Computed values

wurtzite InN (P63mc), (10-10) surface, 12.4 Å film by rSCAN -> ionization energy 5.32 eV
LaLiSb2 (P4/nmm, No. 129) by vdW-DF-cx (remark: doubtful: it includes the strain energy of another functional's geometry) -> formation enthalpy -0.91 eV/atom
Ga3Al2N5 (I-4m2), Zn substituting for Al, 10% Zn by DFT (LDA) (remark: doubtful) -> total spin magnetic moment of the cell 0.494 μ_B, maximum atom-resolved spin moment 0.065 μ_B
As2Cu (Pnnm, No. 58), (100) surface, 9.5 Å film by DFT-PBE -> electronic DOS in a window of about ±0.2 eV centered on the Fermi energy 0.382 states/eV per atom
Al5InN6 (C2/m, No. 12) by PET-OMAD-S (machine-learned potential) -> V/N 9.0 Å³/atom
HfNi4As2 (P42/mnm) by DFT-PBEsol (remark: doubtful: it includes the strain energy of another functional's geometry) -> formation enthalpy -0.55 eV/atom
BaO4W (I41/amd, No. 141), (110) surface, 11.3 Å film by DFT-PBEsol -> surface formation energy 0.39 J m⁻²
GePbSn2 (P3m1, No. 156) by r2SCAN+rVV10 -> electronic DOS in a window of about ±0.4 eV centered on the Fermi energy 0.158 states/eV per atom